DFT results

r²SCAN predicts that Mg on Si's site next to a vacancy of N in β-Si3N4 in P63/m (on the N site with 3 Si neighbours at a mean 1.73 Å, net spin 0 μB at charge +1 and 1 μB at charge 0) (remark: one charge is never the lowest (negative U)) has a configuration coordinate displacement ΔQ for the +1/0 transition of 3.88 amu^½ Å and a peak atomic displacement for the +1/0 charge-state pair of 0.49 Å. r²SCAN gives P substituting for O (PO) in alpha-quartz silicon(IV) oxide in P3_221, #154 (M_tot = 1 μ_B at q = +4, M_tot = 0 μ_B at q = +3, metastable state at q = +3) (remark: it has rearranged away from the named sites; one charge is never the lowest (negative U); a lower electronic state was found; an unsure charge correction) a configuration coordinate displacement ΔQ for the +4/+3 transition of 2.64 amu^½ Å and a peak atomic displacement for the +4/+3 charge-state pair of 0.27 Å.